Computed values

Crystal  System  Theory  Remark  Result
an extra Ti atom in amorphous HfAl2O5  charge +3, mean over cells' lowest sites  DFT-r2SCAN  a learned potential made the glass  q_Bader(Ti) 1.99 e; net magnetic moment (spin) 1 μB
clean (001) face of TiSi2 in the C54 structure  surface Ti atom (bonded to 8 Si, and to Cl of the adsorbate; 0.1 Å above the adsorbate-free surface's top heavy atom; one of 2 alike) beside intact adsorbed WCl5, coverage 0.64 × 10¹⁴ cm⁻²  r2SCAN on r2SCAN+rVV10 geometries  the thin slab distorts; the surface is metastable, as it has a lower form; at best metastable, as a reacted form is lower  Bader effective charge of titanium in the ground state 1.31 e; Ti Bader charge (core-hole state, incl. hole charge) 0.92 e
monoclinic hafnium dioxide  titanium interstitial, charge 0, atom: Ti with 6 O at 2.05 to 2.62 Å and 3 Hf at 2.49 to 2.84 Å, part of the defect  DFT-r2SCAN  the ground state's spin is unsure  ground-state partial charge on titanium from Bader analysis 1.18 e
pristine anatase TiO2(101)  surface Ti atom (bonded to 5 O, and to N of the adsorbate; 0.7 Å below the adsorbate-free surface's top heavy atom) beside the adsorbed product of the step Hf(NMe2)3* → Hf(NMe2)2* + NMe2* (earlier: Hf(NMe2)4 dissociates at its bond to NMe2), coverage 0.86 × 10¹⁴ cm⁻²  r2SCAN on r2SCAN+rVV10 geometries  the product may have lower forms; less sure, as electrons probably drifted into a level that the hole pulls down  Ti Bader charge (core-hole state, incl. hole charge) 2.00 e